Calculated properties

## reaction Sc(Me-amd)2* + H* → Sc(Me-amd)* + HMe-amd* on Sc/Si-terminated ScSi(010) (axes c < a < b), HMe-amd: N,N'-dimethylacetamidine, Me-amd: N,N'-dimethylacetamidinate
RPBE//rev-vdW-DF2 results
remark: this method puts whole depositions too far uphill
surface reaction energy ΔE, each adsorbate in its own cell: 2.18 eV

## polar orthorhombic ZrO₂ (No. 29) with 3.12% of the anions replaced by C and 3.12% of the O sites vacant to balance charge, supercell of Zr₃₂C₂O₆₀, σ_ij = 0 for all components
r2SCAN meta-GGA results
one third of the trace of the static dielectric tensor at fixed strain: 27.5
κ along the long axis a (static, fixed strain): 22.8
low-frequency dielectric constant along [010], clamped cell: 28.8
low-frequency dielectric constant along [001], the polar axis, at constant strain: 31.1

## the gas-phase ion-pair formation e⁻ + PH2(SMe) → PH2⁻ + SMe⁺ (rearranged) + e⁻
ωB97M-V//ωB97X-D3(BJ) results
remark: not checked against measurements
thermochemical threshold E_th(0 K): 9.38 eV

## silanol-terminated SiO₂ (α-cristobalite, (101) face) with 4.9 single ≡Si–OH sites per nm², C atom (in C6H18BiClSbSi2; bonded to 3 H and Si; one of 6 alike) of the adsorbed product of the step O-BiCl2* + Sb(SiMe3)3 → O-BiCl(Sb(SiMe3)2)* + SiMe3Cl (earlier: BiCl3 binds at O-H and loses Cl as HCl), surface coverage 0.61 nm⁻²
r2SCAN ΔSCF on r2SCAN+rVV10 geometries results
remark: not checked against measurements; the product may have lower forms; less sure, as electrons probably drifted into a level that the hole pulls down
core-level C 1s binding-energy shift (relative to C bonded to 3 H and Si in gaseous Sb(SiMe3)3): -0.10 eV
final-state (screening) part of the C 1s shift (relative to C bonded to 3 H and Si in gaseous Sb(SiMe3)3): -0.52 eV